B2GP-PLYP-D3(BJ)//ωB97X-D3(BJ) run on the gas-phase dissociative electron attachment e⁻ + GaH3(NCMe) → GaH2(NCMe)⁻ (as loosely held pieces) + H, NCMe: acetonitrile (remark: not checked against measurements) finished: thermochemical threshold energy at 0 K = 2.40 eV